DFT results

crystal, space group, case, method, remark, result
Y₂TiO₃(O₂)₂, "Pnma, #62", -, r²SCAN+rVV10, -, calculated band gap 2.93 eV
Li₃ScP₂, "P3̄m1, #164", (011̄1)-oriented surface, DFT-r2SCAN, -, surface energy 0.71 J/m2
Sc₂Mn₃Co, "P6₃/mmc, #194", no spin, DFT-r2SCAN, -, energy of formation 0.09 eV/atom
Mg₃VO₄, "P2/c, #13", -, DFT-HSE06, -, largest atomic moment 2.19 μB; magnetisation 0.00 T; lead of parallel spins over the best other order -151 meV per magnetic atom
InAlSe2S, P61, -, DFT-r2SCAN, -, energy of formation -0.93 eV/atom
SrSmCrRuO₆, "P2/c, #13", -, DFT-r2SCAN, 4f levels left out, calculated band gap 0.45 eV
MnFe₃PdB₄, "P4₂mc, #105", -, DFT-r2SCAN, -, net moment 0.00 μB/atom
CoSc₂ZrO₆, "P1̄, #2", -, r²SCAN+U, -, volume 11.8 Å³/atom